Task: estimate the PBEsol ΔSCF on r2SCAN+rVV10 geometries result for a C atom (in C8H24N4Ta; bonded to 3 H and N; one of 8 alike) of the adsorbed product of the step Ta(NMe2)5 → Ta(NMe2)4* + NMe2* on clean Ir(111) (coverage 0.98 per nm²) (remark: its lab check passed, but had no case like this; the product may have lower forms).
Answer: core-level C 1s binding energy (from the Fermi level, calibrated to one measured line) 284.87 eV

Task: estimate the DFT (PBEsol) result for the band of the Hf-O stretch of OH bonded to Hf (mixed with the bend of OH bonded to Hf; the 3rd highest in wavenumber of 3 such; 2 modes per cell) at the reacting site before the step Hf-O-H* + InMe3 → Hf-O-InMe2* + CH4 (earlier: HfCl4 binds at O-H and loses Cl as HCl, then H2O replaces the grafted group's Cl with OH, releasing HCl (three times)) on α-cristobalite SiO2(101) surface with 4.9 single silanol groups per nm² (1.6 nm² cell).
Answer: mean length of the stretching bonds 2.028 Å

Task: estimate the r2SCAN meta-GGA result for a Ga atom (neighbours O at 1.84, 1.86 and 1.88 Å; H at 1.59 Å; nearest metal Ga at 2.97 Å; 1.59 Å from the defect) at an O vacancy holding one H (charge +1; as H on metal; the missing O was bonded to 3 Ga; nearest metals Ga at 1.9 Å, Ga at 1.9 Å, Ga at 2.6 Å, In at 3.2 Å and Ga at 3.3 Å) in amorphous In-Ga oxide (In:Ga = 1:2) (remark: not checked against measurements; a learned potential made the glass; without the cell's charged background, about 0.2 eV higher per unit of positive charge; with the core hole its sign may differ).
Answer: initial-state Ga 1s binding-energy shift (relative to its element's mean in the defect-free film) -0.02 eV and initial-state Ga 1s binding-energy shift (relative to the same atom without the defect) -0.08 eV

Task: estimate the r2SCAN+rVV10 on r2SCAN geometries result for Co_i in amorphous In2O3 (charge +3, Fermi level at mid-gap, mean over cells' lowest sites) (remark: not checked against measurements; a learned potential made the glass).
Answer: solution energy (against bulk Co) -2.83 eV and solution energy (against a free Co atom) -7.72 eV

Q: What does r2SCAN meta-GGA give for a pair of Cu atoms, each substituting for Ru, in RuAl [Pm-3m] (CsCl type structure, 108-site supercell)?
A: The Cu-Cu distance (in the most stable configuration found) is 3.08 Å.

Task: estimate the HISS result for an O vacancy with added N near the interface of amorphous ZrO2 on amorphous SiO2 (1.2 Å into the amorphous ZrO2 from interface 1) (remark: one site in one model; a metastable level in HSE06; the same calculation in HSE06 missed its lab check).
Answer: transition level above valence band of amorphous ZrO2 (0/-1) 2.57 eV

Task: estimate the ωB97X-D3(BJ) result for the gas-phase ligand exchange ZrHF3 + SiH4 → ZrH2F2 + SiH3F.
Answer: activation entropy at 298 K and 1 bar (from separated reactants, singlet path) -144.6 J/(mol K) and zero-point contribution to the activation enthalpy (from separated reactants, singlet path) 10.1 kJ/mol

Q: What does r2SCAN meta-GGA give for the point defect Os_Ga in zinc-blende GaAs [F-43m] (net spin 0 μB at charge +1 and 1 μB at charge 0) (remark: from an extrapolated curve; such barriers missed their lab check, and real ones can be far lower)?
A: The classical capture barrier from the configuration-coordinate curves (electron capture at charge +1) is 0.10 eV.

Task: estimate the HSE06 hybrid DFT result for the point defect Ir_Si in β-SiC (3C polytype, charge 0, spin 1/2, about Cs symmetry, nucleus: C with 4 Si at 1.88 to 1.89 Å, 4.77 Å from the atom with the most spin, mean of 2 alike, the 3rd highest in isotropic coupling's size of 4 such) (remark: probably depends on the cell's size).
Answer: isotropic ¹³C hyperfine coupling a 12.2 MHz, axial ¹³C hyperfine coupling b (A∥ = a + 2b) 0.69 MHz, net spin on the atom (in its Voronoi cell) 0.008 electrons, net s spin on the atom (in its PAW sphere) 0.002 electrons and net p spin on the atom (in its PAW sphere) 0.003 electrons

Q: What does RPBE//rev-vdW-DF2 give for CH3CH(CH3)OH* decomposition to CH3CH(CH2)OH* and H* on the (111) face of rhodium carrying 1.9 acetylacetonate groups per square nanometer (1.57 nm² cell, acac: acetylacetonate) (remark: the clean surface's cell may differ in width)?
A: The energy of the transition state less that on the clean surface, both relative to the gas is 0.27 eV.

Q: What does r2SCAN+rVV10//rev-vdW-DF2 give for SiHCl3 adsorbed on Si-terminated NbSi2(10-12) precovered with 7.8 CH3 per nm² (1.53 nm² cell) (remark: the same calculation in rev-vdW-DF2 missed its lab check on clean surfaces; the surface itself rearranges; may include a further rebuilding of the surface)?
A: The adsorption energy (negative if bound) is -0.33 eV.

Task: estimate the LAK on r2SCAN geometries result for an O atom (bonded to 2 Ga and 1 Zn; 3.99 Å from the defect) at an O vacancy holding one H (charge -1; as H on metal; the missing O was bonded to 1 In and 2 Ga; nearest metals Ga at 1.8 Å, Ga at 2.0 Å, In at 2.5 Å, Zn at 3.3 Å and Ga at 3.4 Å) in amorphous oxide with a metal composition of In:Ga:Zn = 1:4:1 (remark: such values missed their lab check; a learned potential made the glass; it may ionize in a larger cell; metals trap two of the electrons, and in HSE06 such forms are almost never as stable as charge +1).
Answer: quadrupole coupling C_Q of ¹⁷O 5.44 MHz

Q: What does r2SCAN meta-GGA give for the point defect Au_Ti in tetragonal SrTiO3 [I4/mcm] (charge -1, atom: Au with 6 O at 1.99 to 2.34 Å, part of the defect)?
A: The Bader charge of Au (ground state) is 1.22 e.

Q: What does PBE0-D3(BJ)/SMD//B3LYP-D4 with no outer waters give for the aqueous conversion of [Ta(C6H4O2)2(OH)(H2O)2] (pentagonal bipyramidal, singlet, ligand bound by 4 phenolic O) to [Ta(C6H4O2)(C6H5O2)(OH)2(H2O)] (octahedral, singlet, ligand bound by 3 phenolic O, protonated at phenolic O) (balanced by liquid water; ligand, in any protonation state: catecholate) (remark: not checked against measurements)?
A: The standard Gibbs energy change at 25 °C is -7.4 kJ/mol.

Task: estimate the RPBE on r2SCAN geometries result for the point defect Zn_i in Ni3Si [Pm-3m] (remark: not checked against measurements; it pushes an atom of Ni off its site).
Answer: solution energy (against bulk Zn) 3.42 eV

Q: What does HISS give for an interstitial O atom near the interface of a HfO2 layer on Si(001) (0.6 Å into the Si from interface 1, the upper (001) face of Si against HfO2, bonded to 2 Si at charge 0, bonded to 1 Hf + 1 Si at charge -2) (remark: one site in one model; shallow levels aren't counted)?
A: The stable charge across the gap of Si is 0.00 e.